DFT results

With PET-OMAD-S (machine-learned potential), we obtain for CrWO6 in I4/mmm, #139 (external pressure of 7.5 GPa) a volume of 12 Å³ per atom.